- HfTiGe$_{2}$O$_{8}$ [Imm2], neutral Ti antisite on the Ge site (site 2 of 2), 24-atom cell, chemical potentials of the pure elements: DFT-PBEsol formation enthalpy -4.5 eV
- Mg$_{4}$As$_{3}$ [I$\bar{4}$3d], neutral Mg interstitial, 56-atom supercell, Mg-rich conditions: optB88-vdW (remark: doubtful: it includes the strain energy of another functional's geometry) formation enthalpy 0.6 eV
- Ba$_{3}$ScNb$_{2}$O$_{9}$ [P$\bar{3}$m1], neutral Sc antisite on the Nb site, 45-atom cell, chemical potentials of the pure elements: DFT-HSE06 (remark: doubtful: it includes the strain energy of another functional's geometry) formation enthalpy -3.5 eV
- NaSr$_{2}$Ta$_{3}$O$_{9}$ [P$\bar{3}$m1], neutral Ta vacancy defect (site 2 of 2), 30-atom cell, chemical potentials of the pure elements: DFT-HSE06 (remark: doubtful: it includes the strain energy of another functional's geometry) formation enthalpy 5.3 eV
- Ge$_{3}$Si$_{6}$C [Imm2], neutral Si antisite on the Ge site (site 1 of 3), 50-atom cell, chemical potentials of the pure elements: DFT-r2SCAN formation enthalpy -0.1 eV
- Ta$_{3}$WSe$_{8}$, neutral Se vacancy defect (site 3 of 4) in a sheet, 36-atom cell, chemical potentials of the pure elements: MS-PBEl (remark: doubtful: it includes the strain energy of another functional's geometry) formation enthalpy 2.8 eV
- In$_{2}$Ga$_{2}$P$_{3}$As [Pm], neutral Ga antisite on the P site (site 3 of 6), 32-atom cell, chemical potentials of the pure elements: vdW-DF-C09 (remark: doubtful: it includes the strain energy of another functional's geometry) formation enthalpy 1.9 eV
- Lu2GeSiO7 [Cm], neutral O vacancy (site 3 of 5), 33-atom cell, from the pure elements: BLYP+D3 (remark: doubtful: it includes the strain energy of another functional's geometry) formation enthalpy 3.4 eV
- Zr$_{2}$TiS$_{4}$Se$_{2}$ [Cm], neutral S vacancy defect (site 4 of 4), 36-atom cell, chemical potentials of the pure elements: DFT (LDA) (remark: doubtful: it includes the strain energy of another functional's geometry) formation enthalpy 3.0 eV
- YIrInGa4 [P4/mmm], neutral Ir vacancy, 28-atom cell, from the pure elements: DFT-r2SCAN formation enthalpy 2.8 eV
- MgIn2Se4 [Fd-3m], neutral Se interstitial, 28-atom cell, from the pure elements: DFT-PBEsol formation enthalpy 1.2 eV
- Pb4CdSe2Te3 [Cm], neutral Cd-on-Pb antisite (site 4 of 4), 30-atom cell, from the pure elements: DFT-r2SCAN formation enthalpy 0.2 eV
- LiAg$_{3}$Br$_{4}$ [I$\bar{4}$2m], neutral Li vacancy defect, 32-atom cell, chemical potentials of the pure elements: DFT-r2SCAN formation enthalpy 3.7 eV
- Ga8PAs7 [Fmm2], neutral Ga-on-As antisite (site 2 of 3), 32-atom cell, from the pure elements: PET-OMAD-S+D3(BJ) (machine-learned potential) formation enthalpy 2.0 eV
- Zr$_{2}$Pd$_{3}$Te$_{10}$ [P$\bar{1}$], neutral Te vacancy defect (site 5 of 5), 30-atom cell, chemical potentials of the pure elements: HSE06+D3(BJ) (remark: doubtful: it includes the strain energy of another functional's geometry) formation enthalpy 1.5 eV
- RhAuCu$_{4}$ [F$\bar{4}$3m], neutral Au vacancy defect, 24-atom cell, chemical potentials of the pure elements: DFT-PBEsol formation enthalpy 2.2 eV
- AlBNP [Pmc2$_{1}$], neutral Al vacancy defect, 64-atom cell, chemical potentials of the pure elements: DFT-HSE06 (remark: doubtful: it includes the strain energy of another functional's geometry) formation enthalpy 5.0 eV
- Sc$_{2}$ZrZn [P4/mmm], neutral Sc antisite on the Zr site, 32-atom cell, chemical potentials of the pure elements: DFT-r2SCAN formation enthalpy 0.1 eV
- Cd$_{2}$ZnSSe$_{2}$ [Pm], neutral Zn vacancy defect (next to 2 S and 2 Se), 48-atom cell, chemical potentials of the pure elements: DFT-HSE06 (remark: doubtful: it includes the strain energy of another functional's geometry) formation enthalpy 4.6 eV
- In2Al4N5As [P3m1], neutral Al interstitial, 48-atom cell, from the pure elements: DFT-PBEsol (remark: doubtful) formation enthalpy 2.7 eV
- Y$_{2}$AgAl$_{8}$ [P4/mmm], neutral Y vacancy defect, 33-atom cell, chemical potentials of the pure elements: DFT-PBEsol formation enthalpy 2.4 eV
- In$_{3}$Ga$_{3}$WO$_{12}$ [R3], neutral Ga antisite on the In site, 38-atom cell, chemical potentials of the pure elements: DFT-r2SCAN formation enthalpy -0.1 eV
- Ca$_{2}$IrSi [R3m], neutral Ir vacancy defect, 28-atom cell, chemical potentials of the pure elements: DFT (LDA) (remark: doubtful: it includes the strain energy of another functional's geometry) formation enthalpy 2.3 eV
- ScCuIn [P6$_{3}$/mmc], neutral Cu vacancy defect, 36-atom cell, chemical potentials of the pure elements: DFT-r2SCAN formation enthalpy 1.0 eV